DFT results

Y5RuAl4 [P4/mmm, #123] by PET-MAD-S 1.6 (machine-learned potential) -> bulk modulus 67 GPa
SrCaAuAl [Amm2, #38] by PET-OMAD-S (machine-learned potential) -> bulk modulus 32 GPa
Nb2W2RuC5 [P3m1, #156] by GGA-PBEsol -> bulk modulus 343 GPa
Mg2ZnHgS4 [P-42m] by PET-OMat-S (machine-learned potential) -> bulk modulus 57 GPa
FeAlGe [P4/nmm, #129] by GGA-PBEsol -> bulk modulus 143 GPa
CaMg3H4N4 [P2, #3] by SOGGA -> bulk modulus 68 GPa
NaAlS2 [I-42d] by PET-OMAD-S (machine-learned potential) -> bulk modulus 34 GPa
TiRuRhAl [F-43m, #216] by LDA -> bulk modulus 243 GPa